Computed values

amorphous InGaZnO₄ with a low mass density of 5.24 g cm⁻³, O atom (bonded to 1 In, 1 Ga and 1 Zn at 1.82 to 2.15 Å), pristine structure from quench run 7
functional: HSE06 on r2SCAN geometries
remark: such values missed their lab check; a learned potential made the glass
C_Q (e²qQ/h) of ¹⁷O: 5.40 MHz

bare Co(0001), reaction MoO2Cl2 → MoO2Cl* + Cl*, 0.84 nm² cell
functional: RPBE//r2SCAN+rVV10
remark: not checked against measurements
reaction energy to the adsorbed products relative to the separated reactants (annealed surface): -0.98 eV

gaseous Ta(NtBu)(NMe2)2⁺, singlet, cation of: (tert-butylimido)bis(dimethylamido)tantalum
functional: ωB97X-D3(BJ)
ZPVE: 7.994 eV

amorphous phase of In-Ga-Zn-O with 4:2:3 cation stoichiometry, Ga atom (neighbours O at 1.81, 1.86 and 1.92 Å; nearest metal In at 2.92 Å; 1.68 Å from the defect) with the most spin in its sphere at an O vacancy (charge +1; the missing O was bonded to 1 In, 1 Ga and 1 Zn; nearest metals Ga at 1.7 Å, Zn at 1.9 Å, In at 2.1 Å, In at 3.2 Å and Ga at 3.3 Å)
functional: r2SCAN meta-GGA
remark: not checked against measurements; a learned potential made the glass; this method's Ga and In couplings were 30 to 70% too small in two measured radicals; the isotropic part lacks core polarization; this form is never the stable one in HSE06
isotropic hyperfine parameter for ⁶⁹Ga: 2199 MHz
principal hyperfine parameter Aii(⁶⁹Ga), smallest by absolute value: 2129 MHz
gallium-69 principal hyperfine parameter A of intermediate magnitude: 2129 MHz
largest-magnitude principal value of the ⁶⁹Ga hyperfine tensor: 2340 MHz

C-for-O substitution in the Mo(110)/a-SiO₂/Mo(110) stack (excess O: 1.8 nm⁻²), site in the amorphous SiO₂ film with 2 Si bonds, 9.0 Å from the electrode's outermost plane at interface 1, 8.9×10¹³ cm⁻²
functional: r2SCAN meta-GGA
remark: one site in one model
charge state q(EF = EF,electrode): 0.00 e
defect-induced gain in Bader electrons of the electrode: -0.04
Bader charge of the C atom: -1.54 e
nearest-neighbor distance of the C atom, to Si: 1.79 Å

Ge(110), with one H on each top Ge atom, etch step (*Ge)(*GeH)2GeH + HF(g) + H2O(g) → (*Ge)(*GeH)2GeF + H2(g) + H2O(g) (HF replacing H, with H2O as the proton's relay), 1.36 nm² cell
functional: rev-vdW-DF2//r2SCAN+rVV10
remark: not checked against measurements
co-adsorption energy of the two reactant molecules (negative if bound): -0.63 eV
reaction energy from separated reactants to separated products: -0.44 eV
ΔE (separated reactants → adsorbed products): -0.79 eV
total desorption energy of the two gaseous products: 0.35 eV

polar orthorhombic (Pca21) ZrO2 with Al on 6.25% of the cation sites and compensating vacancies on 1.56% of the O sites, (001) film at -1% biaxial strain, one quasi-random Zr30Al2O63 cell, uniform polarization reversal through the tetragonal structure
functional: r2SCAN meta-GGA
remark: not checked against measurements
energy barrier for polarization reversal: 43.4 meV per formula unit
energy difference between the reversed and initial states at fixed dopant positions: 40.2 meV per formula unit
spontaneous polarization Ps (half the switched charge along c): 43.4 μC cm⁻²

adsorbed BH₃ on Rh(111) with preadsorbed B at 23.8 atoms/nm², supercell area of 1.01 nm²
functional: rev-vdW-DF2
remark: this method missed its lab check on clean surfaces; the surface itself rearranges; the layer rearranges into a lower form than its reference; an adsorbed state may be short-lived; the layer has a lower arrangement that the search missed
adsorption energy (negative values indicate binding): -2.16 eV
ΔE_ads relative to the clean surface (positive = weaker adsorption): 0.53 eV

[NiBr(H₂O)₅]⁺(aq), six-coordinate octahedral, total spin 1
functional: ωB97M-V/SMD//B3LYP-D4 with no outer waters
intrinsic atomic orbital partial charge on nickel: 1.35 e
Knizia IAO charge on the ligated Br atom: -0.78 e
average intrinsic atomic orbital (IAO) charge per coordinated water molecule: 0.09 e
most positive IAO partial charge among the hydrogen atoms: 0.434 e
unpaired spin population on the Ni atom: 1.76

Cu (111), bare, reaction Hf(NMe2)4 → Hf(NMe2)3* + NMe2* (Hf(NMe2)4 = tetrakis(dimethylamido)hafnium) at a full inhibitor layer of 1-hexyne (bound by BuCCH → C6H9* + ½ H2; 6.1 per nm²), surface cell area 1.48 nm²
functional: optB88-vdW//r2SCAN+rVV10
remark: not checked against measurements; a surface atom is drawn up, over an unknown barrier; from a constrained structure, not a true saddle; its electronic state is in doubt
apparent barrier (transition state vs. separated reactants): 3.23 eV
reaction barrier from the adsorbed state: 3.88 eV

amorphous phase of In-Ga-Zn-O with 3:1:2 cation stoichiometry, Zn atom (bonded to 3 O; to 4 O without the defect; 3.76 Å from the defect) at interstitial H (charge -1; as a hydroxyl; nearest metals Ga at 2.3 Å, In at 2.7 Å, In at 2.7 Å, Zn at 3.1 Å and In at 3.2 Å)
functional: r2SCAN meta-GGA
remark: not checked against measurements; a learned potential made the glass; metals trap two of the electrons, and in HSE06 such forms are almost never as stable as charge +1; includes a lasting rearrangement of the glass; without the cell's charged background, about 0.2 eV higher per unit of positive charge; with the core hole its sign may differ
ΔEB(Zn 1s, initial state) with respect to the pristine-film Zn average: 0.44 eV
change in the atom's initial-state Zn 1s binding energy on introducing the defect: 0.55 eV

monoclinic ZrO₂, Sn replacing Zr (SnZr), charge-neutral
functional: DFT (PBEsol)
distance between Sn and its 7th closest O neighbour: 2.34 Å
k_stretch(Sn–O) for the 7th nearest O: -1.0 eV/Å²

amorphous Al2O3 with 7.2 OH per nm², reaction C5HF6O2* + H2 → Hhfac + H* at a full inhibitor layer of hexafluoroacetylacetone (enol) (bound by Hhfac + OH* → C5HO2F6* + H2O; 2.7 per nm²), 1.11 nm² cell, gas at 10 Pa
functional: transition-state theory on rev-vdW-DF2//r2SCAN+rVV10
remark: r2SCAN+rVV10 missed its lab check on layers' densities and losses; one patch of a glass that a learned potential made; the slab has a lower form
lg(k_rev/s⁻¹), T = 250 °C: 12.2
log10 of the reactive sticking coefficient at 250 °C: -19.5

RuCp2 adsorbed on a free monolayer of h-BN, associative (non-dissociative) adsorption at 0.74 nm⁻²
functional: rev-vdW-DF2//r2SCAN+rVV10
remark: not checked against measurements
E_ads (negative for stable adsorption): -0.42 eV

dissociation of adsorbed CH₃NH₂ into CH₂NH₂* and H* on Si-terminated TaSi₂(101̄2)
functional: r2SCAN+rVV10//rev-vdW-DF2
remark: not checked against measurements
ΔE_rxn (species adsorbed separately): -0.42 eV

reaction ScCp2Cl* → ScCp2* + Cl* on Al/Sc-terminated Al3Sc(111)
functional: rev-vdW-DF2
r(Sc···Cl) of the scissile bond in the transition structure: 3.58 Å
magnitude of the imaginary vibrational wavenumber at the saddle point, slab kept rigid: 30 cm⁻¹
q_ads(TS), net Bader charge: -0.45 e
ZPE correction to Ea,fwd: -0.03 eV

the aqueous cleavage of the Si-N bond of Si(NH2)3-NHSi(NH2)3 (a cluster model of silicon nitride) by acid hydrolysis with H3O⁺, 3 further explicit waters, etchant at 1 mol/L, associative path
functional: ωB97M-V/C-PCM//B3LYP-D4
remark: this method missed its lab check
ΔG(separated reactants → reactant complex) at 25 °C: -41.2 kJ/mol
ΔG of TS1 for Si-O bond formation at 25 °C with respect to the separate reactants: -6.4 kJ/mol
G(first intermediate, adduct) − G(separated reactants) at 25 °C: -33.6 kJ/mol
free energy of intermediate 2 (an adduct) with respect to the isolated reactants at 25 °C: -55.9 kJ/mol
TS3 free energy referenced to the free reactants (H transfer, 25 °C): -43.3 kJ/mol
relative free energy ΔG of the adduct INT3 at 25 °C with the separated reactants as reference: -84.6 kJ/mol

aqueous cleavage of the Si-O bond of Si(OH)3-OAs(OH)2 (a cluster model of arsenic-doped oxide) by water (helped by H3PO4), microsolvated by 3 extra waters, 1 mol/L etchant, associative route
functional: LC-ωPBE-D3(BJ)/SMD//B3LYP-D4
remark: this method missed its lab check
ΔG(separated reactants → reactant complex) at 25 °C: 23.7 kJ/mol
G(first intermediate, adduct) − G(separated reactants) at 25 °C: 56.1 kJ/mol
Gibbs free energy of the second transition state (H transfer) relative to the separated reactants at 25 °C: 68.0 kJ/mol
free energy of intermediate 2 (an adduct) with respect to the isolated reactants at 25 °C: 69.5 kJ/mol
ΔG(separated reactants → TS3, 25 °C) for Si–O cleavage coupled with 2 H transfers: 71.5 kJ/mol
free energy of the product complex with respect to the isolated reactants at 25 °C: 22.1 kJ/mol

the reaction RhCp(CO)2(g) + 17/14 Al(CH3)3(g) + 1/2 H2(g) → RhAl(s) + 3/14 Al(CH3)2Cp(g) + CpH(g) + 2 CO(g) + 15/7 CH4(g)
functional: ωB97M(2) with measured sublimation enthalpies and rev-vdW-DF2's formation energy of the solid
remark: the same calculation in ωB97M-V missed its lab check
heat of reaction at 298 K (ΔH): -1.85 eV

gas-phase dissociation Se(SMe)2 → Se(SMe) + SMe
functional: B2GP-PLYP-D3(BJ)//ωB97X-D3(BJ)
remark: not checked against measurements
BDE at 0 K: 2.08 eV

amorphous Si3N4 with 4.3 F and 4.3 NH per nm², reaction Mo(CO)6 → Mo(CO)5* + CO, 1.16 nm² cell
functional: r2SCAN+rVV10
remark: this method missed its lab check on barriers; its edge-sharing tetrahedra may be unusually reactive; one patch of a glass that a learned potential made; the slab has a lower form
reaction barrier from the adsorbed state: 1.35 eV
apparent barrier (transition state vs. separated reactants): 0.75 eV

CN adlayer on the Si/Ti-terminated Ti₅Si₃(0001) surface, supercell area of 1.44 nm²
functional: RPBE//rev-vdW-DF2
remark: not checked against measurements; the surface itself rearranges; its magnetic state may differ from rev-vdW-DF2's; the program warned about an electronic state
adlayer formation energy per adsorbate at 5.6 nm⁻², from CH₄(g), NH₃(g) and H₂(g): 2.30 eV
adlayer formation energy per adsorbate at 11.1 nm⁻², from CH₄(g), NH₃(g) and H₂(g): 2.90 eV

molybdenite (MoS₂) [#194], I replacing S (IS)
functional: HSE06 hybrid DFT
remark: this method missed its lab check on levels
zero-phonon line energy E_ZPL for capture of a hole by the defect with charge 0: 0.93 eV
Franck–Condon shift for hole capture at charge 0: 0.16 eV
mean phonon energy of the q → q + 1 hole-capture transition with q = 0: 28 meV
lower limit on the Huang–Rhys factor for hole capture by a center of charge 0: 5.5
classical nonradiative hole-trapping barrier (defect charge 0 before capture): 0.98 eV
PL peak position for radiative hole capture by the 0 charge state: 0.78 eV

Zr(NMe2)4 adsorbed on fluorinated monoclinic HfO2(-111), with 18.3 F per nm², associative (non-dissociative) adsorption at 0.76 nm⁻²
functional: rev-vdW-DF2//r2SCAN+rVV10
remark: not checked against measurements; the surface is metastable, as it has a lower form; a bond of the surface opens
E_ads (negative for stable adsorption): -2.25 eV

LiAg2Al [Fm-3m]
functional: r2SCAN with spin–orbit coupling
remark: not checked against measurements
total Fermi surface area, summed over both spins: 34.7 Å⁻²
⟨vF⟩: 13.0 ×10⁵ m/s
N(EF): 0.260 states/(eV atom)

H-terminated Si₀.₅Ge₀.₅(100)-(2×1) (one H per dimer atom), reaction Ge-H* + HfCl4 → Ge-HfCl3* + HCl, surface cell area 1.22 nm²
functional: optB88-vdW//r2SCAN+rVV10
remark: not checked against measurements; one random arrangement of the alloy
reaction energy to the adsorbed products, relative to the separated reactants: 0.62 eV
reaction energy from the separated reactants to the separated products: 1.01 eV
E_des of the gaseous product: 0.40 eV

wurtzite GaN with Mg on 8.33% of the cation sites and Zr on 8.33% of the cation sites, (0001) film at -2% biaxial strain, one quasi-random Ga40Mg4Zr4N48 cell, single domain
functional: r2SCAN+rVV10
remark: this method missed its lab check
out-of-plane d33,f of a substrate-clamped film: 2.55 pm/V

aqueous [Ni(SO4)(OH)(H2O)4]⁻, octahedral, triplet, ligand bound by 1 sulfuryl O; ligand, in any protonation state: sulfate
functional: ωB97M-V/SMD//B3LYP-D4 with no outer waters
intrinsic atomic orbital partial charge on nickel: 1.38 e
IAO-derived net charge of bound SO₄: -1.70 e
average intrinsic atomic orbital (IAO) charge per coordinated water molecule: 0.03 e
IAO charge on the hydroxide ligand: -0.77 e
most positive IAO partial charge among the hydrogen atoms: 0.428 e
unpaired spin population on the Ni atom: 1.77

tantalum carbide (Ta₂C) [#164], vacancy-mediated Cu diffusion, substituting for Ta, as a complex with a vacant Ta site
functional: RPBE on r2SCAN geometries
remark: not checked against measurements
solute–vacancy binding energy (positive = attractive): 0.89 eV

a proton bound to O at the 180° domain wall on (100) in polar orthorhombic (Pca21) Hf0.5Zr0.5O2, with the tetragonal pattern kept and the polar layers in register, cations ordered in planes that alternate along c, charge +1, defect at (0.25, 0.75, 0.25) of the non-polar parent's cell, 3-fold O site, one defect per 51 Å² of wall, wall moving with oxygen staying in its cation tetrahedron
functional: PBEsol on r2SCAN+rVV10 geometries
remark: not checked against measurements; depends on the cell's width
total barrier to moving the same area of domain wall with no defect present: 0.294 eV

gas-phase dissociative electron attachment e⁻ + AlH2Ph → AlHPh⁻ + H
functional: CCSD(T)//ωB97X-D3(BJ)
remark: not checked against measurements
reaction threshold energy from thermochemistry at 0 K: 2.35 eV

SiO₂ glass with six Si atoms per OH group (represented by Si₃₆O₇₅H₆), reaction Si-OH + HCl → Si-Cl + H2O of one molecule with one Si-OH bond, at one 1.62 Å bond in a linkage with Si–O–H angle 118°, chosen for a low saddle-point energy, nearest neighbours 4 O for the attacked Si and 1 H plus 1 Si for the leaving O
functional: transition-state theory on r2SCAN+rVV10
remark: not checked against measurements; the glass is a bond-switching model; rough, as the saddle's unstable mode wasn't resolved; a higher saddle may lie on the way; no tunnelling or back reaction
log10 of the pre-exponential factor in s⁻¹ at 25 °C, including the zero-point contribution: 10.4
log10 of the rate constant in s⁻¹ from the pre-reaction complex at 400 °C: 2.1
log10 per-bond rate (s⁻¹, equilibrated with 1 bar of gas, 400 °C): -0.9
log10 of the pre-exponential factor in s⁻¹ at 400 °C, including the zero-point contribution: 10.7
log10 of the rate constant in s⁻¹ from the pre-reaction complex at 900 °C: 5.8
log10 per-bond rate (s⁻¹, equilibrated with 1 bar of gas, 900 °C): 1.4